We ran PET-OMat-S (machine-learned potential) on the (11-20) surface of BaAlSnH (space group P3m1) (11.4 Å film) and found that its surface energy is 0.67 J/m². We ran WC on the (100) face of O5 Pb1 Ti2 (space group Pmmn) (7.4 Å film) (remark: doubtful: it includes the strain energy of another functional's geometry) and found that its surface energy is 0.78 J/m².